Crystal; Symmetry; System; Method; Result
NiAs-type CuSn; -; under 4 GPa pressure; PBEsol+SOC; "density of electronic states g(E) within roughly 0.2 eV on either side of the Fermi level 0.297 states/eV per atom; mean Fermi velocity ⟨vF⟩ 11.29 10⁵ m/s"
WBeO₄; F4̄3m; -; PET-OMat-S (machine-learned potential); V/N 21 Å^3/atom